Task: estimate the r2SCAN+rVV10 result for Ta_3 adsorbed on NH-for-N substituted TiN(111) (the next N layer fully replaced by NH) (best structure found, including reacted configurations) (remark: it reacts with the surface, and a lower structure may well be missing; an idealized termination).
Answer: smallest Ta-Ta separation within the cluster 2.76 Å, d_min(H_surf) 1.83 Å, Bader net charge on the supported cluster (positive = electron-deficient) 5.13 e, μ_spin(cluster), Hirshfeld 0.8 μ_B and binding energy of the cluster to the surface, relative to the free cluster in the same frozen geometry (positive if bound) 15.97 eV

Task: estimate the r2SCAN+rVV10 result for Ta4 cluster on Cu(100) (lowest in energy among the flat-lying isomers).
Answer: smallest Ta-Ta separation within the cluster 2.51 Å, d_min(Cu_surf) 2.51 Å, Bader net charge on the supported cluster (positive = electron-deficient) 1.40 e, μ_spin(cluster), Hirshfeld 0.4 μ_B and binding energy of the cluster to the surface, relative to the free cluster in the same frozen geometry (positive if bound) 11.44 eV

Q: What does r2SCAN+rVV10 give for the clean α-Al2O3(0001) surface with an adsorbed Ta_4 cluster (lowest in energy among the heaped or upright isomers)?
A: The smallest Ta-Ta separation within the cluster is 2.56 Å, the d_min(O_surf) is 2.18 Å, the Bader net charge on the supported cluster (positive = electron-deficient) is 0.71 e, the μ_spin(cluster), Hirshfeld is 3.2 μ_B and the binding energy of the cluster to the surface, relative to the free cluster in the same frozen geometry (positive if bound) is 6.41 eV.